DFT results

Task: estimate the DFT (LDA) result for the TiSb$_2$ (101) surface [I4/mcm] (4.3-Å-thick slab).
Answer: work function 4.59 eV